According to DFT-r2SCAN, the (110) surface of FeAs2 (space group Pnnm) (ending in As over As and 2 Fe, from the bulk band edges) has an electron affinity (EA) of 4.66 eV.
At the DFT-r2SCAN level, a (111)-oriented surface of La3O10Os2 (space group C2/m) (outermost layer a half-occupied layer of O, subsurface O, O, La, OsO, O and O, from the bulk band edges) shows an electron affinity (EA) of 4.88 eV.
According to DFT-HSE06, a (110)-oriented surface of Mg3MoN4 (space group Pmn2_1) (outermost layer Mg, subsurface N and Mg, from the bulk band edges) has an electron affinity (EA) of 1.06 eV.
At the DFT-HSE06 level, a (001)-oriented surface of anorpiment (As2S3) (space group P-1) (outermost layer S, subsurface As, S, As, S and S, from the bulk band edges) shows an electron affinity (EA) of 3.38 eV.
According to DFT-HSE06, a (11-2)-oriented surface of As2HfO8Sr (space group C2/m) (outermost layer O, subsurface O and O, from the bulk band edges) has an electron affinity (EA) of 2.92 eV.
At the DFT-HSE06 level, the (201) surface of Ag2CrO2(PO4) (space group C2/m) (ending in Ag2O over 3 O, from the bulk band edges) shows an electron affinity (EA) of 5.19 eV.
At the DFT-HSE06 level, a (10-1)-oriented surface of Mn2Na3O6Sb (space group C2/m) (outermost layer O, subsurface Na3Mn2SbO4, from the bulk band edges) shows an electron affinity (EA) of 1.86 eV.
According to DFT-HSE06, a (100)-oriented surface of AlLa3MgO8Sr (space group Amm2) (outermost layer a half-occupied layer of O, subsurface La2MgO2, from the bulk band edges) has an electron affinity (EA) of 2.42 eV.
At the r2SCAN+rVV10 level, the (101) surface of MnGa2Se4 (space group P-42m) (ending in half a plane of GaSe2 over Se, from the bulk band edges) shows an electron affinity (EA) of 4.47 eV.
According to DFT-r2SCAN, a (010)-oriented surface of BLa5O13Si2 (space group Pm) (outermost layer a half-occupied layer of La, subsurface 2 O, from the bulk band edges) has an electron affinity (EA) of -0.39 eV.
According to DFT-r2SCAN, a (001)-oriented surface of CaGe4O9 (space group C2) (outermost layer O, subsurface GeO2 and Ge, from the bulk band edges) has an electron affinity (EA) of 4.55 eV.
According to DFT-r2SCAN, a (01-12)-oriented surface of F6GaLiRb2 (space group R-3m) (outermost layer Rb, subsurface F, from the bulk band edges) has an electron affinity (EA) of -0.03 eV.